HSE06//r2SCAN+rVV10 gives a-Si3N4 with mixed NH2/NH termination (restructured, 2.6 NH2 groups/nm² exchanged for Cl) (lateral cell area of 1.16 nm²) (remark: one patch of a glass that a learned potential made) a highest occupied energy level in the top half of the slab with respect to vacuum of -6.61 eV and a CBM of the slab's upper half vs. vacuum of -1.30 eV.
r2SCAN+rVV10 gives initially bare amorphous HfO2, after adsorbing 0.8 HBr per nm² (1.20 nm² cell) (remark: one patch of a glass that a learned potential made) a highest occupied energy level in the top half of the slab with respect to vacuum of -6.99 eV and a CBM of the slab's upper half vs. vacuum of -2.81 eV.